- h-BN-type MgO, neutral magnesium-site vacancy, 32-atom supercell: PBE mean outward shift of the defect site's first shell of neighbours 0.120 Å, largest shift of a host atom 0.153 Å
- YScInN3 (No. 156), neutral indium-site vacancy, 24-atom supercell: r2SCAN mean outward shift of the defect site's first shell of neighbours 0.125 Å, largest shift of a host atom 0.136 Å